r2SCAN meta-GGA predicts that KNa2Mg2Sb4 (P4/nmm) has a width of the clear window above the lowest plasmon of 0.45 eV, a width of the hyperbolic range of photon energy of 1.13 eV, a chroma C* of 42, a lightness L* of 69, a redness a* of 25 and a yellowness b* of 34.
r2SCAN+rVV10 predicts that Mg2Zn2Ta2O9 (P-3c1) has a net moment of 0.0 μB/atom.